Simulation summary

Task: estimate the r²SCAN ΔSCF on r²SCAN+rVV10 geometries result for an N atom (in C4H14N3Zr; bonded to 2 C and Zr; one of 2 alike) of the adsorbed product of the step N-Zr(NMe2)3* + NH3 → N-Zr(NH2)(NMe2)2* + HNMe2 (earlier: Zr(NMe2)4 binds at N-H and loses NMe2 as HNMe2) on β-Si3N4(0001) (6.0 NH2/nm², 6.0 NH/nm²) (adsorbate coverage of 0.67 per nm²) (remark: not checked against measurements; the product may have lower forms).
Answer: N 1s binding energy shift with respect to N bound to 2 C and one Zr in gas-phase TDMAZr -1.71 eV, N 1s core-level shift excluding final-state screening (vs. N coordinated to 2 C and one Zr in Zr(NMe2)4 gas) -0.92 eV and final-state (screening) part of the N 1s shift (relative to N bonded to 2 C and Zr in gaseous Zr(NMe2)4) -0.79 eV

Q: What does HSE06 ΔSCF give for an N atom (bonded to 3 Si at 1.75 to 1.78 Å; 3.4 Å from the defect's centre; 2.1 Å into the amorphous SiO2 from the interface) at a Si dangling bond (backed by three Si, a centre of the Pb family) (charge 0; spin moment 1 μB; 1.0 Å into the Si from the interface) in a stack of N-incorporated SiO2 on Si(001) (remark: atoms' shifts narrowly missed their lab check; one small model of the interface; the mean of any spin-split line)?
A: The E_B(N 1s, with defect) − E_B(N 1s, same atom without defect) is 0.00 eV.

Q: What does r²SCAN ΔSCF on HSE06 geometries give for an N atom (bonded to 3 Si at 1.68 to 1.82 Å; 2.8 Å from the defect's centre; 6.6 Å into the amorphous Si3N4 from the interface) at an N dangling bond (backed by two Si) (charge -1; 5.1 Å into the amorphous Si3N4 from the interface) in a stack of SiO2 on Si3N4 (model 2) (remark: atoms' shifts narrowly missed their lab check; one small model of the interface)?
A: The E_B(N 1s, with defect) − E_B(N 1s, same atom without defect) is -0.89 eV.

Q: What does HSE06 ΔSCF on r²SCAN geometries give for an arsenic atom occupying an aluminum lattice site (As_Al) in 2H-aluminum nitride (charge 0, atom: N with 3 Al at 1.90 to 1.93 Å and 1 As at 1.94 Å, 1.9 Å from the defect) (remark: such values missed their lab check)?
A: The change in nitrogen 1s binding energy from its perfect-crystal value is 0.55 eV.

Q: What does PBEsol ΔSCF on r²SCAN geometries give for a pair made of substitutional boron and substitutional nitrogen (B_Ge–N_Ge) in diamond-cubic germanium (space group Fd-3m) (at the measured lattice, charge 0, atom: N with 3 Ge at 1.96 Å, part of the defect) (remark: such values missed their lab check; one k-point can split like atoms by about 0.3 eV; less sure, as charge may have moved towards the hole)?
A: The N 1s XPS chemical shift vs. N on the Ge site (q = -1) is 0.43 eV.

Task: estimate the r²SCAN ΔSCF on r²SCAN+rVV10 geometries result for an N atom (bonded to N and C; accepting an H bond from O) of intact adsorbed benzotriazole on hydroxylated monoclinic HfO2 (-111) facet with 2.3 terminal OH and 2.3 μ-OH groups per nm² (adsorbate coverage of 0.76 per nm²) (remark: not checked against measurements).
Answer: core-level N 1s binding-energy shift (relative to N bonded to N and C in gaseous benzotriazole) -0.29 eV, initial-state part of the N 1s shift (relative to N bonded to N and C in gaseous benzotriazole) 1.02 eV and final-state (screening) part of the N 1s shift (relative to N bonded to N and C in gaseous benzotriazole) -1.31 eV

Q: What does PBEsol ΔSCF on r²SCAN+rVV10 geometries give for an N atom (bonded to N and C, and to 2 Ru of the surface) of intact adsorbed benzotriazole on clean Ru(0001) (adsorbate coverage of 0.99 per nm²) (remark: not checked against measurements)?
A: The core-level N 1s binding-energy shift (relative to N bonded to N and C in gaseous benzotriazole, after adding the adsorbate-free surface's work function) is -1.02 eV.

Task: estimate the RPBE ΔSCF on r²SCAN+rVV10 geometries result for an N atom (in C12H29N3Ta; bonded to 2 C and Ta, and to Ti of the surface) of reacted Ta(NtBu)(NEt2)3 (split into C12H29N3Ta (on Si and Ti) and C4H10N (on Si and Ti)) on clean (001) face of TiSi2 in the C54 structure (adsorbate coverage of 0.64 per nm²) (remark: not checked against measurements; the thin slab distorts; the surface is metastable, as it has a lower form; other products may be lower).
Answer: core-level N 1s binding-energy shift (relative to N bonded to 2 C and Ta in gaseous Ta(NtBu)(NEt2)3, after adding the adsorbate-free surface's work function) -0.57 eV

Task: estimate the HSE06 ΔSCF result for an N atom (bonded to 1 H at 1.01 Å and 2 Si at 1.71 to 1.73 Å; 4.6 Å into the amorphous Si4O5N2 from the interface) in a stack of Si4O5N2 film on the Si(001) substrate (remark: atoms' shifts narrowly missed their lab check; one small model of the interface).
Answer: ΔE_B(N 1s) referenced to the average line position inside the a-Si4O5N2 layer 0.48 eV

Task: estimate the HSE06 ΔSCF result for an N atom (bonded to 1 H at 1.00 Å, 1 Al at 1.91 Å and 2 Ga at 1.97 Å; bonded to the added H; 3.9 Å into the Al0.25Ga0.75N from the interface at the N face (000-1) of GaN) at interstitial H (charge +1; 4.9 Å into the Al0.25Ga0.75N from the interface at the N face (000-1) of GaN) in a stack of pseudomorphic Al0.25Ga0.75N layer on a GaN(0001) substrate (remark: atoms' shifts narrowly missed their lab check; one small model of the interface; the alloy is an ordered stand-in; includes this model's interface dipole).
Answer: N 1s binding energy shift referenced to the average in the interior of defect-free GaN 1.24 eV

Q: What does HSE06 ΔSCF on r²SCAN+rVV10 geometries give for an N atom (in C9H24HfN3; bonded to 2 C and Hf; one of 2 alike) of the adsorbed product of the step N-H* + Hf(NEtMe)4 → N-Hf(NEtMe)3* + HNEtMe on low-cristobalite SiO2(101) covered with NH2 at an areal density of 4.9 nm⁻² (adsorbate coverage of 0.61 per nm²) (remark: not checked against measurements; one of several forms of this termination; the surface is metastable, as it has a lower form; the product may have lower forms)?
A: The N 1s CLS (reference: N bound to 2 C and 1 Hf in gas-phase TEMAHf) is -1.10 eV.

Task: estimate the RPBE ΔSCF on r²SCAN+rVV10 geometries result for an N atom (in C3H10AlN; bonded to 3 C and Al) of reacted AlH3(NMe3) (split into C3H11AlN (on Ni and Si) and H (on Si)) on bare (010) surface of NiSi (space group Pnma, b < a and b < c) (adsorbate coverage of 0.89 per nm²) (remark: not checked against measurements; the thin slab distorts; the surface is metastable, as it has a lower form; other products may be lower; the hole is probably overscreened in this small cell).
Answer: core-level N 1s binding-energy shift (relative to N bonded to 3 C and Al in gaseous AlH3(NMe3), after adding the adsorbate-free surface's work function) -0.56 eV